DFT results

rev-vdW-DF2//r2SCAN+rVV10 predicts that the reaction [C6H4N3]* + HfCl4 → Cl* + [C6H4N3]HfCl3 at a full inhibitor layer of benzotriazole (bound by benzotriazole + NH2* → C6H4N3* + NH3; 3.4 per nm²), less one molecule per cell, on amorphous Si$_3$N$_4$, surface groups: 4.3 NH$_2$/nm² + 4.3 NH/nm² (simulation cell cross-section 1.16 nm²) (remark: not checked against measurements; an unconfirmed saddle; its edge-sharing tetrahedra may be unusually reactive; one patch of a glass that a learned potential made; the slab has a lower form) has a ΔE$_{TS}$ (vs. separated reactants) of -0.36 eV and a reaction barrier from the adsorbed state of 0.71 eV.
HSE06-D3(BJ)//r2SCAN+rVV10 predicts that the reaction OH* + BuSH → SBu* + H2O (BuSH = butanethiol) on w-CoO(0001) with a bridging OH density of 5.7 × 10¹⁴ cm⁻² (Co native oxide model) (simulation cell cross-section 1.40 nm²) (remark: r2SCAN+rVV10 missed its lab check on barriers) has a ΔE$_{TS}$ (vs. separated reactants) of -0.94 eV.
optB88-vdW//r2SCAN+rVV10 predicts that the reaction O-H* + MoCl5 → O-MoCl4* + HCl at a full inhibitor layer of acetylacetone (enol) (bound by Hacac + OH* → C5H7O2* + H2O; 2.8 per nm²), less one molecule per cell, on Cu$_2$O(100) with 5.6 bridging OH per 100 Å² (model for the native oxide on copper) (simulation cell cross-section 1.43 nm²) (remark: not checked against measurements; an unconfirmed saddle) has a ΔE$_{TS}$ (vs. separated reactants) of -1.24 eV, a reaction barrier from the adsorbed state of 0.93 eV and a ΔE$_{TS}$ = E$_{TS}$(with inhibitor) − E$_{TS}$(without inhibitor), best site on each surface of 0.49 eV.
r2SCAN+rVV10 predicts that the reaction [C2H5O]* + Hf(NMe2)4 → NMe2* + [C2H5O]Hf(NMe2)3 (Hf(NMe2)4 = tetrakis(dimethylamido)hafnium) at a full inhibitor layer of ethanol (bound by EtOH + OH* → C2H5O* + H2O; 5.4 per nm²) on a-Al$_2$O$_3$ with an OH site density of 7.2 sites/nm² (simulation cell cross-section 1.11 nm²) (remark: not checked against measurements; from a constrained structure, not a true saddle; one patch of a glass that a learned potential made; the products lie above the transition state; the slab has a lower form) has a ΔE$_{TS}$ (vs. separated reactants) of 0.24 eV.
r2SCAN+rVV10 predicts that the reaction Ru(tmm)(CO)3 → Ru(tmm)(CO)2* + CO* (Ru(tmm)(CO)3 = tricarbonyl(trimethylenemethane)ruthenium) at a full inhibitor layer of N,N-dimethylaniline (bound by PhNMe2 → C8H10N* + ½ H2; 1.9 per nm²) on bare Ru(0001) (1.57 nm² cell) (remark: not checked against measurements; the inhibitors move aside, over an unknown barrier; the top may be a constrained point on the way into the layer) has a ΔE$_{TS}$ (vs. separated reactants) of 0.61 eV and a ΔE$_{TS}$ = E$_{TS}$(with inhibitor) − E$_{TS}$(without inhibitor), best site on each surface of 4.55 eV.
rev-vdW-DF2//r2SCAN+rVV10 gives the reaction [C4H9S]* + MoOF4 → F* + [C4H9S]MoOF3* at a full inhibitor layer of butanethiol (bound by BuSH → C4H9S* + ½ H2; 5.6 per nm²), less one molecule per cell, on bare TiN(100) slab (simulation cell cross-section 1.78 nm²) (remark: not checked against measurements; from a constrained structure, not a true saddle; the reference layer relaxed to a lower form; the top may be a constrained point on the way into the layer) a ΔE$_{TS}$ (vs. separated reactants) of -0.10 eV.
r2SCAN+rVV10 predicts that the reaction Ru(EtCp)2 → C14H17Ru* + H* (by C-H scission; Ru(EtCp)2 = bis(ethylcyclopentadienyl)ruthenium) at a full inhibitor layer of hexanethiol (bound by HexSH → C6H13S* + ½ H2; 6.1 per nm²) on bare copper(111) (simulation cell cross-section 1.48 nm²) (remark: not checked against measurements; a surface atom is drawn up, over an unknown barrier; from a constrained structure, not a true saddle) has a ΔE$_{TS}$ (vs. separated reactants) of 5.73 eV, a reaction barrier from the adsorbed state of 6.19 eV and a ΔE$_{TS}$ = E$_{TS}$(with inhibitor) − E$_{TS}$(without inhibitor), best site on each surface of 5.77 eV.
HSE06-D3(BJ)//r2SCAN+rVV10 gives the reaction O-InMe2* + O3 → O-InMe(OOOMe)* (oxidant's insertion; following O-H* + InMe3 → O-InMe2* + CH4; the grafted In is bonded to one O and one OH of the surface) on α-cristobalite SiO2(101) with 4.9 single silanols per nm² (1.63 nm² cell) (remark: not checked against measurements; one determinant describes ozone poorly) a relative energy of the transition state (zero = separated reactants) of -0.30 eV and an activation energy of the reverse reaction of 2.34 eV.